First-principles data

r2SCAN predicts that Zn substituting for Ag (site 3 of 4) in Pd3Ag7 in P-1 (1 in 21) has a ΔE_sub of -0.59 eV.
BEEF-vdW gives Al substituting for Zn (next to 12 Zn) in PdZn7 in Fm-3m (1 in 28) (remark: doubtful: it includes the strain energy of another functional's geometry) a ΔE_sub of 0.18 eV.
PET-OMAD-S (machine-learned potential) predicts that a Nb(Ti) center in Ti2ZnN MAX phase (substitution level 1/16) has a ΔE_sub of 0.96 eV.
r²SCAN+D3(BJ)-ATM gives a Ge(Ga) center (site 1 of 3) in orthorhombic Ga5AlN6 in Pmm2, no. 25 (substitution level 1/20) a ΔE_sub of 2.47 eV.